When a surface Ge atom (bonded to 3 Ge, and to Si of the adsorbate; 0.5 Å below the adsorbate-free surface's top heavy atom) beside reacted SiH2I2 (split into H2ISi (on Ge) and I (on Ge)) on adsorbate-free Ge(100) with buckled Ge-Ge dimers in a p(2×2) arrangement (surface coverage 0.78 nm⁻²) is calculated with r2SCAN on r2SCAN+rVV10 geometries (remark: other products may be lower), the Bader atomic charge q(Ge) in the electronic ground state is -0.09 e and the atoms-in-molecules (AIM) charge on Ge with the core vacancy present and its charge counted is -0.57 e.